First-principles data

We ran PBE0 on monoclinic NaLiGe2Ta2O10 (space group #5) (remark: doubtful: it includes the strain energy of another functional's geometry) and found that its alloy formation enthalpy from the C2/c parent compounds NaGeTaO5 and LiGeTaO5 is 22.51 meV atom⁻¹.